Simulation summary

Al2NbHf3C2 (P3m1, trigonal) was studied in MACE-MPA-0 (machine-learned potential), where its bulk elastic modulus equals 148 GPa. Within PET-OMat-S (machine-learned potential), Ni8TiZr3 (Immm, orthorhombic) is found to have a bulk elastic modulus of 149 GPa. Bi4ScYbO8I2 (I4/mmm, tetragonal) was studied in MACE-MPA-0 (machine-learned potential), where its bulk elastic modulus equals 65 GPa. Within PET-OMAD-S (machine-learned potential), Cu8SiGe (P4/m, tetragonal) is found to have a bulk elastic modulus of 137 GPa. Zn4SeSTe2 (I-4, tetragonal) was studied in GGA-PBEsol, where its bulk elastic modulus equals 60 GPa. Co2PtNi3 (Amm2) was studied in r2SCAN meta-GGA, where its bulk elastic modulus equals 225 GPa. Within MACE-MPA-0 (machine-learned potential), In2CrAlO6 (R3) is found to have a bulk elastic modulus of 181 GPa. Ca2BaPSb (P4mm, tetragonal) was studied in GGA-PBEsol, where its bulk elastic modulus equals 28 GPa. Within GGA-PBEsol, Al4NiSc (P2_1/m, monoclinic) (remark: doubtful: it relaxed to a cell whose proportions differ from the given one's by over 8%) is found to have a bulk elastic modulus of 104 GPa. NiLuLiGe (F-43m, cubic) was studied in PET-OMat-S (machine-learned potential), where its bulk elastic modulus equals 93 GPa. Within r2SCAN+D3(BJ), Sn2HfS2Te3Se (P1, triclinic) (remark: doubtful: it relaxed to a cell whose proportions differ from the given one's by over 8%) is found to have a bulk elastic modulus of 24 GPa. SnLaMg (I4/mmm, tetragonal) was studied in PET-OMat-S (machine-learned potential), where its bulk elastic modulus equals 50 GPa. Within MACE-MPA-0 (machine-learned potential), Sn2PdRuTa2 (I-42d, tetragonal) is found to have a bulk elastic modulus of 178 GPa. Al3PtTaTi (Amm2, orthorhombic) was studied in GGA-PBEsol, where its bulk elastic modulus equals 161 GPa. Within GGA-PBEsol, Sc2TeSe (R3m, rhombohedral) is found to have a bulk elastic modulus of 82 GPa. Within GGA-PBEsol, RbLiH2Br4 (I222) is found to have a bulk elastic modulus of 12 GPa. Within GGA-PBEsol, InLa2Ge (Amm2, orthorhombic) is found to have a bulk elastic modulus of 58 GPa. A15 Nb3Te was studied in r2SCAN meta-GGA, where its bulk elastic modulus equals 176 GPa. K3Cs3Te2SSe3 (R3, rhombohedral) was studied in GGA-PBEsol, where its bulk elastic modulus equals 14 GPa. Within GGA-PBEsol, In4Au5Co (Cm, monoclinic) is found to have a bulk elastic modulus of 110 GPa. Within HSE06 hybrid DFT, SrCaNi4Sn2 (P-6m2) is found to have a bulk elastic modulus of 67 GPa. Within r2SCAN meta-GGA, AlIn3PAsSb2 (Amm2) is found to have a bulk elastic modulus of 55 GPa. GaAlAu2S4 (I222, orthorhombic) was studied in rev-vdW-DF2, where its bulk elastic modulus equals 30 GPa. Ca2LaAg2Ge2 (R-3m) was studied in PET-OMat-S (machine-learned potential), where its bulk elastic modulus equals 42 GPa.